DFT results

Compound & Space group & System & Method & Remark & Result & observed \\
\hline
α-Zr & P6$_3$/mmc & (0001) face, 10.2 Å film & LDA & - & surface energy per unit area 1.88 J/m² & Zr (α (hcp), P63/mmc): mean surface energy 1.9 J/m² \\
NaSi$_2$N$_3$ & Cmc2$_1$ & (110) face, 9.5 Å film & LDA & doubtful: it includes the strain energy of another functional's geometry & surface energy per unit area 1.68 J/m² & - \\
In2AlP2As & P3m1 & (11-20) surface, 4.2 Å film & PBEsol+D3 & - & valence band maximum below the vacuum level 5.46 eV & - \\
Pt$_3$Fe$_3$SbAs$_2$ & P$\bar{6}$2m & - & r²SCAN & doubtful: it includes the strain energy of another functional's geometry & E$_f$ 0.05 eV atom⁻¹ & - \\
MgZnCl4 & C2/m & sheet, 2 layers & LDA & - & computed VBM–CBM gap 4.23 eV & - \\
Ta$_2$Ba$_4$O$_9$ & P6$_3$/m & substitutional Nb on the Ta site (NbTa), 1 in 4 & GGA-PBE & - & computed largest spacing between adjacent energy levels near the Fermi level 3.997 eV; computed energy gap between occupied and unoccupied states 3.997 eV & - \\
B2 CoAl & Pm-3m & (110) surface, 12.1 Å film & MACE-MPA-0 (machine-learned potential) & - & surface energy per unit area 2.10 J/m² & - \\
VWNb$_2$O$_8$ & P2/m & - & r²SCAN & - & net magnetization 0.22 μB/atom & - \\
2H-WTe2 & P63/mmc & sheet, 2 layers & HSE06@PBE & - & computed minimum direct band gap 1.589 eV & - \\
CuGaW2O8 & P2 & F substituting for O (site 4 of 4), 1 in 16 & GGA-PBEsol & - & total spin moment m$_s$ of the cell 0.973 Bohr magnetons; highest spin magnetic moment among all atomic sites 0.265 Bohr magnetons & - \\
Sr2SbVO6 & Fm-3m & - & GGA-PBEsol & - & theoretical density 5.952 g/cm³; mean distance to the closest neighbouring atom 2.140 Å; lattice constant a 7.912 Å; average distance between Sr and its 12 nearest neighbours 2.797 Å & - \\
CdSiO$_3$ & C2/m & - & SevenNet-l3i5+D3(BJ) (machine-learned potential) & - & E$_f$ -2.06 eV atom⁻¹ & CdSiO3 (phase not stated): formation enthalpy -271.06 kcal/mol (298 K) \\